Simulation summary

Crystal  Case  Method  Remark  ¹⁷O QCC (C_Q) [MHz]  η$_{Q}$
underdense amorphous InGaZnO$_{4}$ of density 4.75 g/cm³  O atom (bonded to 1 In, 1 Ga and 2 Zn; 2.68 Å from the defect) at an O vacancy holding one H (charge +1; as H on metal; the missing O was bonded to 1 In, 1 Ga and 2 Zn; nearest metals Zn at 1.7 Å, Zn at 1.9 Å, Ga at 2.2 Å, In at 2.5 Å and Zn at 3.1 Å)  r²SCAN  such values missed their lab check; a learned potential made the glass  2.66  0.31